Simulation summary

Q: What does HSE06 give for InS5ScTe (P1) (in the InGaTeS5 lattice)?
A: The calculated VBM–CBM gap is 2.3 eV.

Q: What does r2SCAN give for Cu3Na3S6Sb2Se2 (P1)?
A: The calculated VBM–CBM gap is 0.7 eV.

Task: estimate the DD-RSH-CAM result for thoreaulite (O6SnTa2) (-3% biaxial strain parallel to (010)).
Answer: calculated VBM–CBM gap 3.3 eV

Q: What does HSE03 give for NbW5Mo (Fmm2) (+1% biaxial strain in the (010) plane)?
A: The calculated VBM–CBM gap is 0.0 eV.

Task: estimate the HSE06 result for Ba2MnMoO6 (P4/mmm).
Answer: calculated VBM–CBM gap 0.0 eV

Task: estimate the vdW-DF3-opt2 result for AsCu3Te4 (Pmn2_1).
Answer: calculated VBM–CBM gap 0.0 eV

Task: estimate the evGW0@r2SCAN result for KLi4Rb3Te4 (P-1).
Answer: calculated VBM–CBM gap 3.9 eV

Task: estimate the HSE06 result for BaGeNa2SSe3 (Cmm2).
Answer: calculated VBM–CBM gap 2.8 eV

Task: estimate the PBEsol result for LaNiO6Br (P312) (spins 120° spiral).
Answer: calculated VBM–CBM gap 0.1 eV

Q: What does HSE06 give for GaMg3N3 (P6_3/mmc)?
A: The calculated VBM–CBM gap is 1.2 eV.

Task: estimate the r2SCAN result for Ga2HfO5 (Cmcm).
Answer: calculated VBM–CBM gap 4.1 eV

Q: What does PBEsol+DMFT give for Fe3InSn2 (P6/mmm) (at 8 GPa)?
A: The calculated VBM–CBM gap is 0.0 eV.